| formula | method | remark | differential E_ads(O) at final coverage [eV] | E_ads,avg(O) [eV] |
|---|---|---|---|---|
| oxygen adsorbed on a single atomic layer of platinum on ruthenium (0001) after a dose of 30 langmuir of O2 at 400 kelvin | PET-MAD (a learned potential) | - | -0.785 | -1.25 |
| O-covered Ru(0001) prepared by dosing 1.5 L of O2 at 200 K | BEEF-vdW (VASP) | - | -2.12 | -2.39 |
| O-covered Au(111) prepared by dosing 30 L of O2 at 400 K | BEEF-vdW (VASP) | - | 0.044 | -0.0040 |
| oxygen on Pt(111), after 100 L of O2 at 300 K | the mean of r2SCAN and BEEF-vdW | a saddle wasn't confirmed | -1.08 | -1.08 |